First-principles data

crystal; space group; system; theory; remark; result
Y2Co2In; Immm; -; PBEsol+DMFT; -; theoretical band gap 0.0 eV
C1 F2 Sc2; R3̄m; -; vdW-DF2; -; bulk modulus 61 GPa
aluminum niobate (AlNbO₄); F4̄3m; under 6 GPa; r2SCAN; -; "lattice constant a 8.126 Å; density 2.277 g/cm³; mean distance to the nearest neighbour 1.724 Å; shortest distance from Al to its first shell of neighbours 1.707 Å; longest distance from Al to its first shell of neighbours 1.707 Å; change in volume -5.270 %"
Ga1 Mo1 W1; I4mm; at the lattice parameters of TaMoGa; PBEsol; -; "resistivity times mean free path, ρλ (in the basal plane) 10.84 10⁻¹⁶ Ω m²; resistivity times mean free path, ρλ (along c) 7.304 10⁻¹⁶ Ω m²"
Pb1 Si5 Sn2; P4̄2m; -; PBEsol; without LO-TO splitting; top optical phonon 421 cm⁻¹
N2 Ta1 V1; Pmm2; -; r2SCAN; -; density of states within about 0.2 eV of the Fermi level 0.070 states/eV per atom
ordered Mg₀.₅Hg₀.₅S; R3̄m; -; PBEsol; without LO-TO splitting; top optical phonon 382 cm⁻¹
ordered PtS₁.₅Te₀.₅; P3m1; (0001) plane strained biaxially by +1.5%; r²SCAN+D3(BJ); -; volume 20 Å³ per atom
Ag4Cl3Br; I-42m; +1.5% uniaxial strain along [001]; GFN1-xTB (tight binding); -; "energy relative to the unstrained cell 0.184 meV/atom; uniaxial stress, positive in tension 0.139 GPa"
AlAg2; I4/mmm; -; optB88-vdW; -; lowest optical phonon at the zone centre (negative if imaginary) 113.0 cm⁻¹
ordered Al₀.₅Ga₀.₅Sb₀.₇₅As₀.₂₅; P3m1; -; r2SCAN; -; energy of formation -0.3 eV per atom
Ga4 P4 S1 Zn1; R3m; -; r2SCAN; -; "lowest optical phonon at the zone centre (negative if imaginary) 57.56 cm⁻¹; mean lattice thermal conductivity at 300 K 34.56 W/(m K); lattice thermal conductivity across the c axis at 300 K 36.91 W/(m K); mean lattice thermal conductivity at 300 K with a single isotope of each element 36.50 W/(m K)"